## orthorhombic W3Mn (space group Cmmm)
HSE06 hybrid DFT results
remark: doubtful; without LO-TO splitting
highest optical phonon frequency at Γ: 247 cm^-1

## ScZnAlO4 (space group R3m)
DFT (PBEsol) results
lowest zone-centre optic mode frequency (negative when imaginary): 108.4 cm^-1
average ε∞: 4.096
mean phonon thermal conductivity κph at a temperature of 300 K: 17.05 W/mK
κ_lat ⊥ c at room temperature: 20.09 W/mK
c-axis lattice thermal conductivity at room temperature: 10.97 W/mK
orientation-averaged phonon thermal conductivity at room temperature for isotopically pure material: 17.37 W/mK